Compound	Symmetry	Case	Functional	Remark	Result
VGa4(1 1 0)	Im-3m	-	DFT (r2SCAN)	-	surface energy 0.90 J/m2
CuNiNb2Se6	R3m	-	r2SCAN+rVV10	-	net magnetic moment 0.00 μB/atom
hexagonal Ta2N(10-10)	P-31m	-	DFT (r2SCAN)	-	surface energy 3.00 J/m2
Si(001) surface with 2 Si removed and 1 C and 2 H introduced (configuration 945867)	-	-	our DFT code (PBEsol)	-	energy from the start -0.53 eV
CuBSeS	I212121	-	DFT (r2SCAN)	-	density 5.00 g/cm³; energy above competing phases 37 meV/atom; cohesive energy 4.20 eV/atom
GaSb, doped with 10^20.54 cm⁻³ Be, grown at 700 °C with anion share 1	-	-	VASP (PBEsol)	-	log10 of the holes per cm³ 20.54
CaLa2H8	P-3m1	-	DFT (r2SCAN)	-	density 4.11 g/cm³; energy above competing phases 37 meV/atom; cohesive energy 3.26 eV/atom
VCr2C2	Cmcm	-	DFT (r2SCAN)	-	largest atomic moment 1.83 μB; magnetisation 0.00 T; size of the spin polarisation at Fermi level 0.0 %; lead of parallel spins over the best other order -117 meV per magnetic atom
BaBeSi	P6_3/mmc	compare: mixture	DFT (PBE)	-	volume in PBE 24.15 Å³ per atom; formation energy in PBE -0.165 eV per atom
Ir3Te4Se2	P-1	-	DFT (r2SCAN)	-	volume 23.9 Å³/atom
Er5Pt3(1 1 2)	I4/mcm	-	DFT (r2SCAN)	-	work function 3.28 eV
Mg2In	Cmcm	-	DFT (r2SCAN)	-	formation energy -0.09 eV/atom
CsFe2P2(0 0 1)	I4/mmm	-	DFT (PBE)	-	surface energy 0.26 J/m2
CuPt7O16	P-1	-	DFT (r2SCAN)	-	density 10.97 g/cm³; energy above competing phases 6 meV/atom; cohesive energy 4.29 eV/atom; states at Fermi level 0.31 per eV per atom
fourfold vacancy beside Ta and Al in HfO2 at Δμ(O) = −1.8 eV	-	-	VASP (PBEsol, Makov-Payne)	-	optical depth of the first electron 2.46 eV; correlation energy U 0.146 eV
ZnCl2	I-42d	-	G0W0 from r2SCAN	-	computed band gap by G0W0 6.81 eV
Re53Sn	R32	-	DFT (PBEsol)	-	net magnetic moment 0.00 μB/atom
BaBe3Se4	C2/m	-	r2SCAN+rVV10	-	formation energy -1.22 eV/atom
KHgSnF7	P-31c	-	DFT (r2SCAN)	-	density 5.38 g/cm³; energy above competing phases 42 meV/atom; cohesive energy 3.54 eV/atom
AlHO	P2_13	-	DFT (r2SCAN)	-	formation energy -1.74 eV/atom
Er2(C2O4)(HPO3)2·4H2O	P-1	-	an optimally tuned hybrid (PBE-based)	4f levels left out	computed excess of the least direct gap over the band gap, by the optimally tuned hybrid 0.05 eV; tuned share of exact exchange at short range 42.5 %; spread of the Wannier function that it's tuned on 0.75 Å²
CsLiWO4	C222_1	-	DD-r2SCANH with spin-orbit coupling	-	excess of the least direct gap over the band gap by DD-r2SCANH 0.00 eV
LiNb3O4	P-4m2	no spin	DFT (r2SCAN)	-	formation energy -1.81 eV/atom
+0.52%-strained InP with Hg doping of 1.2×10¹⁵ cm⁻³	-	-	VASP (PBEsol)	the next with an even envelope	splitting to the next level 22.2 meV